crystal & symmetry & method & result \\
\hline
Na2ZrSeS2 & C2/m & r²SCAN & field gradient Vzz (S) -1.13 ×10²¹ V/m²; field gradient's asymmetry (S) 0.38; quadrupole coupling size (S) 1.90 MHz; highest NQR line (S) 0.974 MHz \\
Ba$_6$Pd$_2$HBr$_3$ & C2/m, No. 12 & r2SCAN+rVV10 & interband ε2 (0.5 eV) 14; interband ε2 (0.75 eV) 20; interband ε2 (1 eV) 8.8; interband ε2 (1.25 eV) 5.1; interband ε2 (1.5 eV) 3.0; interband ε2 (2 eV) 2.9 \\